Calculated properties

vitreous TiSi<sub>2</sub>O<sub>6</sub>, reaction Ti-O + H2O → Ti-OH + H-O of one molecule with one Ti-O bond, local geometry of one site picked for low-energy transition and final states: 2.18 Å bond from the attacked Ti (6 O ligands) to the leaving O (bound to 3 Ti, angles to the bond 92° and 98°)
functional: transition-state theory on r²SCAN+rVV10
remark: not checked against measurements; a learned potential made the glass; other bonds change too; may be several orders of magnitude too high; the search is unsure in glasses with a metal; no tunnelling or back reaction
log10 of the first-order rate constant in s⁻¹ at 25 °C for a molecule adjacent to the bond: 6.1
base-10 logarithm of the per-bond reaction rate in s⁻¹ under equilibrium with the gas phase (p = 1 bar, T = 25 °C): 6.1

Mo at the (21-31) twin boundary in hcp Ru, 1.07 solute atoms per nm²
functional: r²SCAN
remark: this method missed its lab check
solute segregation energy from its most stable site in bulk Ru to the most favourable segregation site (negative for exothermic segregation): -0.33 eV

SiCl<sub>4</sub> + SiH<sub>3</sub>N(CH<sub>3</sub>)<sub>2</sub> → SiCl<sub>3</sub>N(CH<sub>3</sub>)<sub>2</sub> + SiH<sub>3</sub>Cl (gas-phase ligand exchange)
functional: PBE0-D3(BJ)//ωB97X-D3(BJ)
remark: not checked against measurements
Δ<sub>r</sub>H(298 K): -31.4 kJ/mol

the Σ37 (750)[001] symmetric tilt grain boundary in fcc Al
functional: r²SCAN
shortest Al–Al interatomic distance: 2.52 Å

silicon-I, O at a substitutional site, charge +1, C2v symmetry, local vibrational mode: the highest of 2, an asymmetric Si-O-Si stretch
functional: r²SCAN
change in harmonic vibrational frequency upon ¹⁸O labeling of the ¹⁶O atom of the defect: -34.7 cm⁻¹

MoO<sub>2</sub>Br<sub>2</sub>(a) → MoO<sub>2</sub>Br(a) + Br(a) on the Si-terminated (112) face of the tetragonal polymorph of MoSi<sub>2</sub>
functional: harmonic transition-state theory on optB88-vdW//rev-vdW-DF2
remark: the same calculation in rev-vdW-DF2 missed its lab check on barriers
log10 of the forward rate coefficient in s⁻¹ at 200 °C: 11.1
log10 of the forward rate coefficient in s⁻¹ at 300 °C: 11.3
log10 of the forward rate coefficient in s⁻¹ at 400 °C: 11.5
log10 of the reactive sticking coefficient at 300 °C: 0.0

O vacancy next to 2 substitutional N on 2 neighboring O sites, near the interface of amorphous Al<sub>2</sub>O<sub>3</sub> on amorphous In<sub>3</sub>GaZn<sub>2</sub>O<sub>8</sub>, at a depth of 0.4 Å in amorphous In<sub>3</sub>GaZn<sub>2</sub>O<sub>8</sub> from interface 1
functional: HSE06
remark: one site in one model; a broken-symmetry spin state
net spin magnetic moment in charge state +2: 0.00 μ_B
largest Hirshfeld atomic magnetic moment, on N, in charge state +2: -0.82 μ_B

OH-terminated amorphous Al<sub>2</sub>O<sub>3</sub> (7.2 OH nm⁻²), reaction O-H* + MoO2Cl2 → O-MoO2Cl* + HCl at a full inhibitor layer of butylphosphonic acid (bound by BuPO3H2 + OH* → PC4H10O3* + H2O; 5.4 per nm²), in-plane cell area 1.11 nm²
functional: ωB97M-V//r²SCAN+rVV10
remark: not checked against measurements; from a constrained structure, not a true saddle; one patch of a glass that a learned potential made; the reference layer relaxed to a lower form; the slab has a lower form
transition-state energy relative to the separated reactants: 4.82 eV
E<sub>a</sub> from the adsorbed state: 5.34 eV

fluorinated m-HfO<sub>2</sub>(-111), F areal density 18.3 × 10¹⁴ cm⁻², reaction Hf(OCH3)* + F* + CH3OH(g) → Hf(OCH3)2* + HF(g) at a top Hf atom (originally bonded to already come out onto the surface, 6.3 Å from its site, and has 6 F), rebuilt surface geometry, in-plane cell area 1.31 nm²
functional: RPBE//r²SCAN+rVV10
remark: not checked against measurements; includes a rearrangement of the surface; the surface has many rebuilt forms, and lower ones may exist; the surface is metastable, as it has a lower form
ligand uptake energy (negative = exothermic): 0.71 eV

single gas-phase pair of neutral Ru and La atoms, state: lowest found, energy reference: free atoms
functional: scalar-relativistic MP2
remark: not checked against measurements
interatomic potential at 0.6 Å: 1887.8 eV
interatomic potential at 0.7 Å: 1085.8 eV
interatomic potential at 0.8 Å: 661.0 eV
interatomic potential at 0.9 Å: 413.7 eV
interatomic potential at 1 Å: 253.6 eV
interatomic potential at 1.1 Å: 153.8 eV

reaction Ir(MeCp)(cod)* + O* → Ir(cod)* + cyclo[C(CH3)(O)CHCHCHCH]* on Ir(111), cod: 1,5-cyclooctadiene
functional: optB88-vdW//rev-vdW-DF2
remark: the same calculation in rev-vdW-DF2 missed its lab check; the path may rise further; only an estimate, as no saddle converged
activation barrier from reactants adsorbed at infinite separation: 0.45 eV

(11-20) 180° domain wall in wurtzite Al<sub>0.667</sub>Sc<sub>0.167</sub>Y<sub>0.167</sub>N, (11-20) armchair IDB, one 240-site random-alloy cell
functional: PBEsol on r²SCAN+rVV10 geometries
remark: not checked against measurements
σ<sub>DW</sub>: 180 mJ/m²
mean E<sub>b</sub> for domain wall motion by one step, wall kept flat: 124 mJ/m²